adsorbate-free Ru (0001) facet, surface Ru atom (bonded to 9 Ru, and to N of the adsorbate; 0.1 Å above the adsorbate-free surface's top heavy atom; one of 3 alike) beside the adsorbed product of the step NMe2* → NMe* + CH3* (earlier: NMe2 is adsorbed alone), adsorbed at a surface density of 0.99 × 10¹⁴ per cm² by r2SCAN ΔSCF on r2SCAN+rVV10 geometries (remark: its lab check passed, but had no case like this; the product may have lower forms) => Ru 3d5/2 core-level binding energy relative to E<sub>F</sub> (calibrated against one experimental peak) 279.90 eV, E<sub>B</sub>(Ru 3d5/2) − E<sub>B</sub>(substrate Ru 3d5/2) -0.10 eV, initial-state Ru 3d5/2 chemical shift referenced to the substrate signal -0.04 eV, final-state term of ΔE<sub>B</sub>(Ru 3d5/2) relative to the substrate peak -0.06 eV